DFT results

amorphous In-Ga-Zn-O (In:Ga:Zn = 1:3:6), O atom (of a hydroxyl; neighbours Ga at 1.88 Å (which has 4 O), Zn at 2.03 Å (4 O); H at 0.985 Å; 0.99 Å from the defect) at interstitial H (charge -1; as a hydroxyl; nearest metals Zn at 2.2 Å, Zn at 2.4 Å, Ga at 2.4 Å, Zn at 2.7 Å and Zn at 2.8 Å) by r2SCAN (remark: such values missed their lab check; a learned potential made the glass; metals trap two of the electrons, and in HSE06 such forms are almost never as stable as charge +1; includes a lasting rearrangement of the glass) → ¹⁷O quadrupole coupling constant (C_Q) -5.51 MHz, quadrupole asymmetry parameter η 0.51